First-principles data

At the r2SCAN level, Sc4MgIr5 intermetallic (P4/mmm) shows a shear modulus of 87.2 GPa, a Young's modulus of 224 GPa, a Poisson's ratio of 0.29, a crystallographic density Dx of 12 g/cm³, a bulk modulus B of 175 GPa and a universal elastic anisotropy (AU) of 0.04. At the r2SCAN level, MgTi4S8 (C2/m) shows a shear modulus of 37.1 GPa, a Young's modulus of 91.1 GPa, a Poisson's ratio of 0.23, a crystallographic density Dx of 3.13 g/cm³, a bulk modulus B of 52.2 GPa and a universal elastic anisotropy (AU) of 1.2.